* Ti5Si (#65), molybdenum incorporated on the titanium sublattice (Mo_Ti) (site 1 of 3), 1 in 30: DFT-r2SCAN substitution energy E_sub 0.38 eV
* HfSSe (P1), P substituting for Se (site 1 of 5), 1 in 10: DFT (LDA) (remark: doubtful: it includes the strain energy of another functional's geometry) substitution energy E_sub 1.89 eV
* ordered ZnS0.2Se0.8 (#82), tellurium incorporated on the selenium sublattice (Te_Se), 1 in 16: PET-OMAD-S (machine-learned potential) substitution energy E_sub 0.71 eV
* Sc4SbS2 (#11), boron incorporated on the sulfur sublattice (B_S), 1 in 8: PET-MAD-S 1.6 (machine-learned potential) substitution energy E_sub 2.85 eV
* ZrIrSn (#190), aluminum incorporated on the tin sublattice (Al_Sn), 1 in 12: PET-MAD-S 1.6 (machine-learned potential) substitution energy E_sub -0.49 eV
* Zr4GaAl (P4/mcc), Pb substituting for Ga, 1 in 4: DFT-HSE06 substitution energy E_sub 0.64 eV
* Ba2Mg17 (#166), strontium incorporated on the barium sublattice (Sr_Ba), 1 in 4: MS2 (remark: doubtful: it includes the strain energy of another functional's geometry) substitution energy E_sub 0.24 eV
* Ca2Pd2Si (#43), scandium incorporated on the calcium sublattice (Sc_Ca), 1 in 12: SevenNet-0 (machine-learned potential) substitution energy E_sub 0.05 eV